DFT results

r²SCAN+rVV10, against HSE06's band edges gives Mo on V's site in V2O5 (space group C2/m) a donor energy level below the bottom of the conduction band of 0.57 eV and a deepest defect level measured from the nearest band edge of 0.57 eV.

a hydrogen-like model (on r²SCAN+rVV10's band mass) predicts that a Cu interstitial defect in Bi4As2Se3 (space group #164) (remark: a hydrogen-like estimate) has a donor energy level below the bottom of the conduction band of 0.00 eV and a deepest defect level measured from the nearest band edge of 0.00 eV.

r²SCAN+rVV10, against HSE06's band edges predicts that a Sb-on-Se substitution in ordered MgSe0.75S0.25 (space group #160) has a donor energy level below the bottom of the conduction band of 2.83 eV, an acceptor ionization energy of 2.03 eV, a defect PL peak position of 1.46 eV and a classical barrier for nonradiative carrier capture of 0.95 eV.

r²SCAN, against HSE06's band edges predicts that an As interstitial defect in Sr4Ti3O10 (space group #139) has a donor energy level below the bottom of the conduction band of 0.83 eV, an acceptor ionization energy of 2.53 eV and a deepest defect level measured from the nearest band edge of 1.31 eV.

a hydrogen-like model (on r²SCAN's band mass) predicts that a missing N atom in In2AlN3 (space group #36) (remark: a hydrogen-like estimate) has a donor energy level below the bottom of the conduction band of 0.02 eV.

r²SCAN, against HSE06's band edges gives a Ni-on-Cu substitution in Cu2ZnSiTeSe3 (space group #8) a donor energy level below the bottom of the conduction band of 0.92 eV, a deepest defect level measured from the nearest band edge of 0.41 eV and an E_A − E_V of the dopant of 1.31 eV.

r²SCAN, against HSE06's band edges predicts that a H interstitial defect in Cs2LiVO4 (space group #36) has a donor energy level below the bottom of the conduction band of 1.85 eV, a deepest defect level measured from the nearest band edge of 1.85 eV, an acceptor ionization energy of 4.35 eV and a formation energy of interstitial H⁺ with the Fermi level at the valence band maximum (H2 gas reference) of -1.67 eV.

r²SCAN, against HSE06's band edges gives an Ag interstitial defect in ZnHfN2 (space group #156) a donor energy level below the bottom of the conduction band of 0.39 eV, an acceptor ionization energy of 2.97 eV and a deepest defect level measured from the nearest band edge of 0.39 eV.

a hydrogen-like model (on r²SCAN's band mass) predicts that a Zn interstitial defect in Ba2CaO3 (space group #164) (remark: a hydrogen-like estimate) has a donor energy level below the bottom of the conduction band of 0.01 eV and a deepest defect level measured from the nearest band edge of 0.02 eV.

r²SCAN, against HSE06's band edges gives a F interstitial defect in yttrium gallium garnet (Y3Ga5O12) a donor energy level below the bottom of the conduction band of 3.03 eV, an acceptor ionization energy of 2.32 eV and a deepest defect level measured from the nearest band edge of 2.32 eV.

r²SCAN+rVV10, against HSE06's band edges predicts that interstitial Co in Ba2SiTe4 (space group P21/m) has a donor energy level below the bottom of the conduction band of 0.59 eV, an acceptor ionization energy of 1.70 eV and a deepest defect level measured from the nearest band edge of 0.59 eV.

r²SCAN+rVV10, against HSE06's band edges gives a Cu interstitial defect in ordered Mg0.75Cd0.25Te (space group #215) a donor energy level below the bottom of the conduction band of 0.14 eV and a deepest defect level measured from the nearest band edge of 0.14 eV.

r²SCAN, against HSE06's band edges predicts that In vacancy in InAlN2 (space group Pna21) has a donor energy level below the bottom of the conduction band of 2.04 eV, an acceptor ionization energy of 1.69 eV and a deepest defect level measured from the nearest band edge of 1.09 eV.

r²SCAN, against HSE06's band edges gives a Ga interstitial defect in Ca6Sn2O (space group #225) a donor energy level below the bottom of the conduction band of 0.26 eV, an acceptor ionization energy of 0.40 eV and a deepest defect level measured from the nearest band edge of 0.26 eV.

r²SCAN+rVV10, against HSE06's band edges predicts that a Co interstitial defect in SiTeS (space group #14) has a donor energy level below the bottom of the conduction band of 1.51 eV, an acceptor ionization energy of 1.87 eV and a deepest defect level measured from the nearest band edge of 1.16 eV.

r²SCAN, against HSE06's band edges gives interstitial Fe in Ag2BeSiS4 (space group I-4) a donor energy level below the bottom of the conduction band of 1.44 eV, an acceptor ionization energy of 3.11 eV and a deepest defect level measured from the nearest band edge of 1.44 eV.

r²SCAN, against HSE06's band edges gives interstitial Cl in Sr3Ga3SbSi2O14 (space group P321) a donor energy level below the bottom of the conduction band of 3.34 eV, a deepest defect level measured from the nearest band edge of 2.17 eV and an acceptor ionization energy of 2.17 eV.

r²SCAN, against HSE06's band edges gives interstitial Cl in Al5C3N (space group P63/mmc) a donor energy level below the bottom of the conduction band of 0.49 eV, an acceptor ionization energy of 1.91 eV and a deepest defect level measured from the nearest band edge of 0.49 eV.

r²SCAN, against HSE06's band edges predicts that a Na interstitial defect in rutile TiO2 has a donor energy level below the bottom of the conduction band of 0.15 eV and a deepest defect level measured from the nearest band edge of 0.15 eV.

r²SCAN, against HSE06's band edges predicts that interstitial As in Ga4SiO8 (space group C2/m) has a donor energy level below the bottom of the conduction band of 1.07 eV, an acceptor ionization energy of 3.53 eV and a deepest defect level measured from the nearest band edge of 1.71 eV.

r²SCAN, against HSE06's band edges predicts that a Co interstitial defect in ordered Ge0.125Si0.875 (space group #215) has a donor energy level below the bottom of the conduction band of 0.13 eV, an acceptor ionization energy of 0.87 eV and a deepest defect level measured from the nearest band edge of 0.13 eV.

r²SCAN, against HSE06's band edges predicts that a Cr-on-Si substitution in tetragonal SiS2 has a donor energy level below the bottom of the conduction band of 3.41 eV, an acceptor ionization energy of 2.11 eV and a deepest defect level measured from the nearest band edge of 2.09 eV.

r²SCAN, against HSE06's band edges gives a F interstitial defect in pyrochlore Sc2Ge2O7 a donor energy level below the bottom of the conduction band of 3.81 eV, an acceptor ionization energy of 1.79 eV and a deepest defect level measured from the nearest band edge of 1.79 eV.

r²SCAN, against HSE06's band edges predicts that a Ni interstitial defect in ordered BeSn0.5Si0.5P2 (space group #82) has a donor energy level below the bottom of the conduction band of 1.45 eV and a deepest defect level measured from the nearest band edge of 0.19 eV.

r²SCAN, against HSE06's band edges predicts that Cr on Hf's site in Hf3O3N2 (space group Cmcm) has a donor energy level below the bottom of the conduction band of 3.40 eV, an acceptor ionization energy of 1.74 eV and a deepest defect level measured from the nearest band edge of 1.74 eV.

r²SCAN, against HSE06's band edges predicts that a Bi-on-S substitution in Ag2ZnIn2S5 (space group #8) has a donor energy level below the bottom of the conduction band of 0.75 eV and a deepest defect level measured from the nearest band edge of 0.50 eV.

a hydrogen-like model (on r²SCAN's band mass) gives a Cl interstitial defect in Cd2OTe (space group #122) (remark: a hydrogen-like estimate) a donor energy level below the bottom of the conduction band of 0.01 eV and a deepest defect level measured from the nearest band edge of 0.01 eV.

a hydrogen-like model (on r²SCAN's band mass) predicts that a W-on-Ta substitution in Ca2AgTaO6 (space group #11) (remark: a hydrogen-like estimate) has a donor energy level below the bottom of the conduction band of 0.03 eV and a deepest defect level measured from the nearest band edge of 0.03 eV.

r²SCAN, against HSE06's band edges predicts that a Ni interstitial defect in YBiO3 (space group #161) has a donor energy level below the bottom of the conduction band of 1.88 eV, an acceptor ionization energy of 3.42 eV and a deepest defect level measured from the nearest band edge of 2.03 eV.

a hydrogen-like model (on r²SCAN's band mass) gives a Ge-on-Cu substitution in Cu2HgIn2S5 (space group #8) (remark: a hydrogen-like estimate) a donor energy level below the bottom of the conduction band of 0.01 eV.

r²SCAN, against HSE06's band edges gives a Cu interstitial defect in LaBiO3 (space group #161) a donor energy level below the bottom of the conduction band of 1.59 eV, an acceptor ionization energy of 2.80 eV and a deepest defect level measured from the nearest band edge of 1.59 eV.

r²SCAN, against HSE06's band edges predicts that a Li-on-Sc substitution in Sc11Nb3O24 (space group #1) has a donor energy level below the bottom of the conduction band of 3.58 eV, an acceptor ionization energy of 1.34 eV and a deepest defect level measured from the nearest band edge of 1.34 eV.